Zr3S2Se2Te2 in C2/m, #12 was studied in DFT (PBEsol) (remark: doubtful), where its density of states within about 0.2 eV of the Fermi level equals 0.153 states/eV per atom.

MgLiSn in F-43m, #216 was studied in DFT (PBE), where its density equals 3.751 g/cm³, its mean distance to the nearest neighbour equals 2.783 Å, its lattice constant a equals 6.427 Å and its mean distance from the Li site to its 8 nearest neighbours equals 2.783 Å.

Si2CGe in P-4m2, #115 (+1% biaxial strain parallel to (001)) was studied in DFT-LDA, where its volume equals 15 Å³ per atom.

Within DFT (PBEsol), GaAlNP in P3m1 (-2.4% uniaxial strain along [11-20]) is found to have an energy relative to the unstrained cell of 3.475 meV/atom and a uniaxial stress, positive in tension of -3.183 GPa.